Sn3ScMg2 (space group Cmmm, orthorhombic), (010) face, slab thickness = 21.4 Å by DFT-PBEsol -> γ_surf 0.56 J m⁻²
In2AsSb (space group P4/nmm, tetragonal), (100) face, slab thickness = 8.5 Å by hybrid DFT (HSE06) (remark: doubtful: it includes the strain energy of another functional's geometry) -> γ_surf 0.33 J m⁻²
PtCo2 (space group I4/mmm, tetragonal), (110) face, slab thickness = 9.3 Å by hybrid DFT (HSE06) (remark: doubtful: it includes the strain energy of another functional's geometry) -> γ_surf 1.63 J m⁻²
Hf2IrAl3 (space group P63/mmc), (10-10) surface, 9.0 Å film by DFT (r2SCAN) -> γ_surf 1.80 J m⁻²
RhPt2Ga2 (space group P-3m1), (10-10) surface, 10.7 Å film by DFT (LDA) (remark: doubtful: it includes the strain energy of another functional's geometry) -> γ_surf 2.28 J m⁻²
CdZn4Te5 (space group I-4), (100) surface, 4.9 Å film by hybrid DFT (HSE06) -> γ_surf 0.41 J m⁻²
AlInCu2Te4 (space group I-4, tetragonal), (100) face, slab thickness = 15.2 Å by DFT (r2SCAN) -> γ_surf 0.62 J m⁻²
Ti2ZnAl3 (space group Cmmm), (100) surface, 7.7 Å film by PET-MAD-S 1.6 (machine-learned potential) -> γ_surf 2.01 J m⁻²
Ru3Nb2Ti (space group P4/mmm, tetragonal), (110) face, slab thickness = 10.7 Å by DFT (LDA) (remark: doubtful: it includes the strain energy of another functional's geometry) -> γ_surf 2.72 J m⁻²
Rb5Cl4I (space group C2/m), (110) surface, 13.4 Å film by PET-OMat-S (machine-learned potential) -> γ_surf 0.22 J m⁻²
SrCa2Te3 (space group Immm), (010) surface, 16.1 Å film by optB88-vdW (remark: doubtful: it includes the strain energy of another functional's geometry) -> γ_surf 0.44 J m⁻²
FeCo2Ni4 (space group R3m), (11-20) surface, 6.1 Å film by DFT-PBEsol -> γ_surf 2.74 J m⁻²
SnGe4S2Te3 (space group R3m, rhombohedral), (11-20) face, slab thickness = 4.1 Å by DFT (LDA) (remark: doubtful: it includes the strain energy of another functional's geometry) -> γ_surf 0.39 J m⁻²
Ta3HfSi2 (space group Fmm2, orthorhombic), (110) face, slab thickness = 8.8 Å by HISS+SOC (remark: doubtful: it includes the strain energy of another functional's geometry) -> γ_surf 2.76 J m⁻²
Ni2LaSbN (space group Cmcm, orthorhombic), (100) face, slab thickness = 7.5 Å by PET-OMat-S (machine-learned potential) -> γ_surf 1.05 J m⁻²
MgPbSe2 (space group R3m), (11-20) surface, 8.0 Å film by mBEEF (remark: doubtful: it includes the strain energy of another functional's geometry) -> γ_surf 0.22 J m⁻²
Ga4CoRu2Sc (space group R-3m, rhombohedral), (11-20) face, slab thickness = 8.5 Å by r2SCAN+rVV10 (remark: doubtful: it includes the strain energy of another functional's geometry) -> γ_surf 1.81 J m⁻²
V2NiSe4 (space group C2/m, monoclinic), (010) face, slab thickness = 6.7 Å by DFT (LDA) (remark: doubtful: it includes the strain energy of another functional's geometry) -> γ_surf 0.83 J m⁻²
NiRu3Mo2 (space group P-6m2, hexagonal), (11-20) face, slab thickness = 4.1 Å by DFT-PBEsol -> γ_surf 2.90 J m⁻²
In2Se5 (space group I4/m, tetragonal), (100) face, slab thickness = 3.6 Å by MS0 (remark: doubtful: it includes the strain energy of another functional's geometry) -> γ_surf 0.37 J m⁻²
ZrNb4Mn5 (space group P4/mmm), (110) surface, 4.3 Å film by DFT (r2SCAN) (remark: doubtful) -> γ_surf 1.92 J m⁻²
Al2Cu4AgNi (space group R3m, rhombohedral), (11-20) face, slab thickness = 4.1 Å by DFT-PBEsol -> γ_surf 1.51 J m⁻²
MoW (space group Amm2, orthorhombic), (010) face, slab thickness = 8.9 Å by r2SCAN+SOC -> γ_surf 3.30 J m⁻²
NiGeP3 (space group Cc, monoclinic), (010) face, slab thickness = 15.8 Å by HISS (remark: doubtful: it includes the strain energy of another functional's geometry) -> γ_surf 0.67 J m⁻²
MoTa7 (space group I4/mmm, tetragonal), (100) face, slab thickness = 6.9 Å by SevenNet-0 (machine-learned potential) -> γ_surf 2.40 J m⁻²
GaCuMn (space group P-6m2, hexagonal), (11-20) face, slab thickness = 8.1 Å by PET-OMat-S (machine-learned potential) -> γ_surf 1.35 J m⁻²
AgPd8Te2 (space group C2/m, monoclinic), (110) face, slab thickness = 7.8 Å by r2SCAN-L (remark: doubtful: it includes the strain energy of another functional's geometry) -> γ_surf 1.14 J m⁻²
BiNa2Cs (space group Fm-3m, cubic), (110) face, slab thickness = 11.5 Å by hybrid DFT (HSE06) (remark: doubtful: it includes the strain energy of another functional's geometry) -> γ_surf 0.07 J m⁻²
Ga2InAs3 (space group C222_1, orthorhombic), (110) face, slab thickness = 11.0 Å by DFT (r2SCAN) -> γ_surf 0.92 J m⁻²
GaCo4Mn3 (space group I4/mmm, tetragonal), (100) face, slab thickness = 6.0 Å by r2SCAN+rVV10 (remark: doubtful: it includes the strain energy of another functional's geometry) -> γ_surf 2.51 J m⁻²
Bi2Au3Mg8 (space group Cmmm, orthorhombic), (010) face, slab thickness = 21.9 Å by DFT-PBEsol -> γ_surf 0.62 J m⁻²
InNiO3 (space group Pnma), (001) surface, 10.2 Å film by hybrid DFT (HSE06) (remark: doubtful: it includes the strain energy of another functional's geometry) -> γ_surf 1.17 J m⁻²